1. BaSrPtO₃ [C2/m], point defect P(O) (site 2 of 3), 1 in 18: HSE (remark: doubtful: the cell isn't fully relaxed) energy of substitution 4.66 eV
2. TiVRhGa(110) slab [F4̄3m], 4.3 Å film: r²SCAN γ_surf 2.11 J/m^2
3. Li₂BaSiTe₄(100) slab [I4̄2m], 11.2 Å film: SOGGA (remark: doubtful: it includes the strain energy of another functional's geometry) γ_surf 0.35 J/m^2
4. TaIrCoAl [R3m]: HSE theoretical widest gap in the density of states around E_F 1.132 eV, theoretical E_LUMO − E_HOMO 1.132 eV, largest atomic spin magnetic moment 1.815 μB
5. Pd₃Ni₃GeSi₂ [P6̄2m]: OFR2 electronic DOS in a window of about ±0.4 eV centered on the Fermi energy 0.301 states/eV per atom
6. Sc₈Au₆InSn [C2/m]: r²SCAN mean nearest-neighbour (NN) distance of indium for a coordination number of 14 3.136 angstrom, mean nearest-neighbour (NN) distance of tin for a coordination number of 14 3.233 angstrom
7. Zr₃InCN [P3̄m1], neutral point defect V(Zr) (next to 3 C), 36-atom cell: GGA-PBEsol electronic DOS in a window of about ±0.4 eV centered on the Fermi energy 0.434 states/eV per atom
8. Na₃AsS₄ [Pmn2₁]: HSE absorption edge at α = 10 μm⁻¹ 4.135 eV, reflectance at 589 nm 9.982 %, refractive index at 589 nm 1.924, imaginary refractive index (589 nm) 0.000, imaginary refractive index (193 nm) 0.876
9. Fe₂Co₂Pt [R3m], neutral point defect Pt(Fe) (next to 6 Co and 6 Fe), 35-atom cell, from the pure elements: PET-OMat-S (machine-learned potential) E_f -0.61 eV
10. Pb₃SnS₄(101̄0) slab [R3̄m], 4.8 Å film: HSE theoretical E_g 1.25 eV
11. MnRuRhGe [F-43m]: PBEsol+DMFT maximum dynamically screened moment of a d shell in the paramagnetic state 3.662 μB, highest instantaneous on-site magnetic moment of the d electrons 3.809 μB
12. IrCo₅Al₆(010) slab [Cmmm], 18.2 Å film: HISS electronic DOS in a window of about ±0.2 eV centered on the Fermi energy 0.174 states/eV per atom
13. ordered Hf₀.₅Zr₀.₅Ag [Cmm2]: PET-OMat-S (machine-learned potential) B_0 105 GPa
14. MgGeP2O8 [C2/m], neutral Mg-on-Ge antisite, 48-atom cell: r²SCAN net spin magnetic moment per cell 2 μB, largest atomic spin magnetic moment 0.338 μB
15. ordered Hf₀.₅Zr₂.₅Cu₅ [I4/mmm]: SOGGA theoretical E_g 0.00 eV
16. YPt₅Pd₂ [Pbam], point defect Li(Pd), 1 in 8: r²SCAN electronic DOS in a window of about ±0.4 eV centered on the Fermi energy 0.887 states/eV per atom
17. TaNi2Al3 [P4/mmm], (110) surface, 8.1 Å film: LDA electronic DOS in a window of about ±0.2 eV centered on the Fermi energy 0.612 states/eV per atom
18. In₃Ga₃As₂Sb₄ [Pmm2], point defect B(Ga) (site 1 of 3), 1 in 6: PET-OMAD-S+D3(BJ) (machine-learned potential) energy of substitution 1.44 eV
19. HfTa₇C₈ [P2/m], neutral point defect V(Ta) (site 1 of 5), 32-atom cell, from the pure elements: GGA-PBEsol E_f 4.76 eV
20. Sc2NiGa [P4/mmm], (110) surface, 6.8 Å film: GGA-PBEsol (remark: doubtful) electronic DOS in a window of about ±0.2 eV centered on the Fermi energy 0.763 states/eV per atom
21. Nb₂Co₃Ir₃ [Fmmm]: PET-OMat-S (machine-learned potential) B_0 261 GPa
22. AgAsO3 [C2/m]: HSE average electron effective mass 0.30 m_0
23. CoPdPt2Se6 [R-3]: GGA-PBEsol formation energy per atom -0.31 eV atom⁻¹
24. RbKPdBr₄ [Pmmm]: r²SCAN cell length a 4.408 angstrom, length of lattice vector b 7.438 angstrom, lattice constant c 7.658 angstrom
25. YRuCo₂Ga₄(101̄0) slab [R3̄m], 4.7 Å film: HSE (remark: doubtful: it includes the strain energy of another functional's geometry) γ_surf 1.22 J/m^2
26. Cs3ClBr2 [P-3m1], neutral Cs vacancy (next to 3 Br and 3 Cl), 24-atom cell: GGA-PBEsol theoretical widest gap in the density of states around E_F 4.580 eV, theoretical E_LUMO − E_HOMO 0.000 eV
27. LaHfNO₂ [I2₁2₁2₁], neutral point defect V(La), 30-atom cell, from the pure elements: r²SCAN E_f 9.80 eV
28. Ti₂MnRh₂CuGa₂ [P4̄m2], neutral point defect Mn(Rh) (8-fold site), 32-atom cell: GGA-PBEsol electronic DOS in a window of about ±0.4 eV centered on the Fermi energy 0.490 states/eV per atom
29. CrAl4, (101) film, about 12 Å thick ({215} on the underlying tetragonal axes): HSEsol electronic DOS in a window of about ±0.2 eV centered on the Fermi energy 0.373 states/eV per atom, spin polarisation near the Fermi level -26.15 %, largest atomic spin magnetic moment 3.421 μB
30. ZrIr5P [P4/mmm], Hf substituting for Zr, 1 in 4: r²SCAN electronic DOS in a window of about ±0.4 eV centered on the Fermi energy 0.524 states/eV per atom
31. CdAl₄As₄Se(112̄0) slab [R3m], 8.1 Å film: HSE CBM depth below vacuum 3.86 eV
32. Ca6RhPt [P-31c], neutral Pt-on-Rh antisite, 32-atom cell: HSE electronic DOS in a window of about ±0.4 eV centered on the Fermi energy 0.468 states/eV per atom